Formula, Space group, Method, Remark, "Energy of mixing ΔE_mix (reference states: CsPbBr3 and CsPbCl3, both in space group Pm-3m) [meV per atom]"
Br2ClCsPb, "P4/mmm, tetragonal", LDA, doubtful: it includes the strain energy of another functional's geometry, 1.374